Calculated properties

Task: estimate the PET-OMat-S+D3(BJ) (machine-learned potential) result for ordered W0.25Mo0.75S2 (P-6m2, #187).
Answer: formation energy -1.00 eV per atom

Task: estimate the optB88-vdW result for CuAlO2 (R-3m) (remark: doubtful: it includes the strain energy of another functional's geometry).
Answer: formation energy -2.09 eV per atom

Task: estimate the PBEsol result for Pb2GeSiO8 (P3, #143).
Answer: formation energy -1.37 eV per atom

Q: What does LDA give for yttrium scandium indium nitride (YScIn2N4) (Cm, #8)?
A: The formation energy is -1.12 eV per atom.